Calculated properties

* Sr3PtI3 (P21/m): r²SCAN+rVV10 magnetic moment per atom 0.1 Bohr magnetons per atom
* Cl8OOs2 (No. 12): r²SCAN+rVV10 magnetic moment per atom 0.0 Bohr magnetons per atom
* Ge3Sb5Yb8 (No. 139): r²SCAN+rVV10 magnetic moment per atom 0.0 Bohr magnetons per atom
* rubidium copper gold bromide (RbCuAuBr6) (No. 1): r²SCAN+rVV10 magnetic moment per atom 0.1 Bohr magnetons per atom